Mn2SiO4 (space group Fd-3m, #227) by DFT (r2SCAN) => total magnetic moment per atom 0.00 μ_B/atom
NaGdTi2O6 (space group Pmn21, #31) by DFT (r2SCAN) (remark: the magnetic order is undecided) => total magnetic moment per atom 0.70 μ_B/atom
CsBaPS4 (space group Pnma) by HSEsol => total magnetic moment per atom 0.00 μ_B/atom
RbLiZrF6 (space group F-43m, #216) by DFT-PBE => total magnetic moment per atom 0.00 μ_B/atom
Sc4P3 (space group R-3m) by r2SCAN+rVV10 => total magnetic moment per atom 0.00 μ_B/atom
NaCrCl3 (space group C2221) by r2SCAN+U+rVV10 => total magnetic moment per atom 0.00 μ_B/atom
AgAuBr2Cl2 (space group C2/c) by rev-vdW-DF2 => total magnetic moment per atom 0.00 μ_B/atom
Hg2AuS2F (space group P21) by r2SCAN+D4 => total magnetic moment per atom 0.00 μ_B/atom
Li2FeO3 (space group Fdd2, #43) by r2SCAN+U => total magnetic moment per atom 0.00 μ_B/atom
ordered Au3Se0.5S1.5 (space group P1, #1) by r2SCAN+D4 => total magnetic moment per atom 0.00 μ_B/atom
Cs3FeO3 (space group P-62m) by DFT (r2SCAN) => total magnetic moment per atom 0.71 μ_B/atom
SrFeAlO4 (space group C2/m, #12) by r2SCAN+U+rVV10 => total magnetic moment per atom 0.00 μ_B/atom
SrPdB2O5 (space group C2, #5) by DFT (r2SCAN) => total magnetic moment per atom 0.00 μ_B/atom
HfAuIn (space group F-43m) by DFT-PBEsol => total magnetic moment per atom 0.00 μ_B/atom
CoSnO3 (space group R-3, #148) by r2SCAN+U => total magnetic moment per atom 0.00 μ_B/atom
Hf2OsSi (space group Fm-3m, #225) by DFT (r2SCAN) => total magnetic moment per atom 0.00 μ_B/atom
Bi2MnTe3I2 (space group R-3m, #166) by r2SCAN+rVV10 => total magnetic moment per atom 0.62 μ_B/atom
TlCuHfTe3 (space group P21/m, #11) by r2SCAN+rVV10 => total magnetic moment per atom 0.00 μ_B/atom
Rb2HgF4 (space group I4/mmm, #139) by HSEsol => total magnetic moment per atom 0.00 μ_B/atom
MgVO3 (space group R-3, #148) by DFT (r2SCAN) => total magnetic moment per atom 0.00 μ_B/atom
Ac2NiPdO6 (space group P21/c) by r2SCAN+U => total magnetic moment per atom 0.00 μ_B/atom
Rb2VO2(AsO4) (space group P21) by DFT (r2SCAN) => total magnetic moment per atom 0.00 μ_B/atom
NaNi3O6 (space group C2/m, #12) by DFT (r2SCAN) (remark: the magnetic order is undecided) => total magnetic moment per atom 0.00 μ_B/atom
YZrBSe (space group P63mc) by DFT-PBE => total magnetic moment per atom 0.00 μ_B/atom